An ordered monolayer of the amine C6H7N (R-NH2 → RNH2*, R = phenyl) on bare Re(0001) substrate (5.08 × 10¹⁴ molecules/cm², 2 per cell) was studied in optB88-vdW on rev-vdW-DF2 geometries (remark: this kind of calculation missed its lab check; such changes were mostly too negative; noisy by about 0.05 eV; not every molecule is bonded to the surface), where its ΔWF upon coating equals -1.87 eV. Within LAK on r2SCAN+rVV10 geometries, 2H-phase MoSe2 (P63/mmc) with 4.17% Ti-for-Mo substitution (dopant concentration 6.7×10²⁰ cm⁻³) (non-SOC calculation, bulk layered phase, ordered array of charge-neutral dopants, undoped lattice constants from r2SCAN+rVV10) (remark: not checked against measurements; the sampled k-points may miss some valleys) is found to have a depth of the Fermi level below the VBM (pristine host, same hole density, compensating jellium) of 0.407 eV. Within a mean-field microkinetic model on r2SCAN+rVV10//rev-vdW-DF2 (worse than guessing on published processes), three-step thermal ALD of W on the W(110) surface with sequential WOCl4, NH3 and H2 exposures (doses: 10 Pa for 2 s then 100 Pa for 10 s then 100 Pa for 10 s, with 5 s purges) (remark: this model missed its lab check; depends on steps whose barriers are unknown; saturation is unsure, as dense layers rebuild the surface; no growth of W; that may be false, as this functional puts deposition too far uphill) is found to have a net W gain per ALD cycle at a substrate temperature of 100 °C of 0.00 atoms/nm², a net W gain per ALD cycle at a substrate temperature of 200 °C of 0.00 atoms/nm², a net W gain per ALD cycle at a substrate temperature of 300 °C of 0.00 atoms/nm² and a net W gain per ALD cycle at a substrate temperature of 400 °C of 0.12 atoms/nm². Within TASK, O interstitial near the amorphous Al2O3/amorphous SiO2 interface (d = 2.0 Å from interface 1 into a-Al2O3, bonding: 3 Al (q = +2), 4 Al (q = -2)) (remark: one site in one model; a metastable level in HSE06; the glass itself may hold the carrier; includes a wider rearrangement of the stack; the defect moves or rebonds away from this site; not converged with the cell's size; the same calculation in HSE06 missed its lab check) is found to have an ε(+1/0) − E_VBM, a-Al2O3 of 0.39 eV and an ε(0/-1) − E_VBM, a-Al2O3 of 0.33 eV. Within DFT (r2SCAN), a free-standing 1.06 nm thick (100) film of TiN [Fm-3m] (5 atomic layers, with 5.6 H atoms/nm² adsorbed in an ordered layer on the top face, 300 K, current along [011]) (remark: not checked against measurements; the adsorbed layer is unstable against desorbing as molecules) is found to have a ballistic Landauer conductance per width of 15.6 G₀/nm, a conductance per unit cross-section in the ballistic limit of 1.14 ×10¹⁵ S/m², a bulk-normalized ballistic conductance per area of 0.907, an electrical conductivity normalized to the bulk value for the same constant relaxation time of 0.818 and a ballistic conductance relative to the clean film along the same crystal direction of 0.891. A step kink (step edge ∥ [1-11]) on the (110) surface of cubic AlNi [Pm-3m, no. 221] (no reconstruction, vicinal (10 7 -2) cell with kinks every 11.6 Å along the step and 8.5 Å terraces, kink holding 0.5 more Al atoms than bulk plus terraces, Al with coordination number 8 at a 2.98 Å cutoff) was studied in DFT-PBEsol, where its outward relaxation perpendicular to the vicinal surface relative to the bulk-terminated position equals -0.07 angstrom and its mean bond-length relaxation (d − d_bulk)/d_bulk equals -0.9 %. Within DD-r2SCAN + one-dimensional multiphonon theory with HSE06 coupling, N_{O} in monoclinic ZrO2 (O sublattice position coordinated by 3 Zr atoms, mean separation 2.09 Å, total spin magnetization 1 μB (charge state +2), 0 μB (charge state +1), metastable state of the +2 defect) (remark: one charge is never the lowest (negative U); the host also self-traps holes; such values missed their lab check badly, and real capture can be far faster) is found to have a σp (direct multiphonon, 300 K, q = +1) of 1.4e-18 cm². Within DFT (r2SCAN), silicon dangling bond with two N neighbors and one O neighbor, near the interface between Si(001) and Si4O5N2 (1.9 Å into the amorphous Si4O5N2 from interface 1, total charge 0, reaction: Si-H + H2S → Si-SH + H2) (remark: one path at one site in one model; an end point may not be fully relaxed; the products have a lower arrangement; only H's modes are counted; not checked against measurements) is found to have a zero-point vibrational energy (ZPVE) correction to the forward barrier height, with H of -0.091 eV, a forward-barrier shift from zero-point motion with deuterium of -0.065 eV, a zero-point energy correction to the reverse barrier for hydrogen of 0.028 eV, a zero-point shift of the backward barrier, ²H of 0.019 eV, a ΔZPE of reaction for H of -0.119 eV and a ZPE correction to ΔE_rxn with D in place of H of -0.084 eV. The reaction Cu* + Cl* + TMEDA(g) → Cu vacancy + CuCl(TMEDA)(g) (TMEDA = tetramethylethylenediamine) at a top Cu atom (originally bonded to 3 Cl) on (110) facet of CuCl (1.60 nm^2 surface supercell) was studied in r2SCAN+rVV10 (remark: not checked against measurements; the whole slab distorted, so it may not be the real surface), where its overall reaction energy per atom removed equals 0.65 eV. A P_{In}-Mg_{In} pair in InP (charge 0, C1 symmetry, local vibrational mode: the 4th highest of 12 found about its light atoms) was studied in DFT (r2SCAN) (remark: further local modes may be missing; may lie within the host's longitudinal optical band), where its harmonic vibrational wavenumber equals 353 cm⁻¹ and its ω_harm (²⁶Mg substituted for ²⁴Mg at the defect Mg) equals 351 cm⁻¹. the reaction Ir(C2H4)2(acac)* → Ir(CH3C(O)CC(CH3)O)(C2H4)2* + H* on Ir(211) precovered with 4.4 Al per nm² (1.82 nm² cell, acac: acetylacetonate) was studied in optB88-vdW//rev-vdW-DF2 (remark: the same calculation in rev-vdW-DF2 missed its lab check on clean surfaces' barriers; the barrier may be far too high, as the path may not begin at the reactant's lowest pose), where its transition-state energy referenced to the vapour-phase reactant equals -3.05 eV. Within rev-vdW-DF2, HI on Ru(0001) in the presence of preadsorbed Cp (1.9 × 10¹⁴ cm⁻²) (cell cross-section 1.59 nm^2) is found to have a net QTAIM charge on the adsorbate of -0.03 e, an adsorption-induced work function change of -0.12 eV and a highest adsorbate normal-mode frequency (harmonic approximation) of 1360 cm⁻¹.